First-principles data

## SrPdP (Amm2, orthorhombic)
WC results
calculated band gap: 0.00 eV

## Y4AlCl5 (C2/m), (010) surface, 3.7 Å film
DFT-HSE06 results
calculated band gap: 0.52 eV